First-principles data

crystal	space group	theory	volume [Å³/atom]
Ta3O7F	Cmm2, #35	HSE06+D3	11.9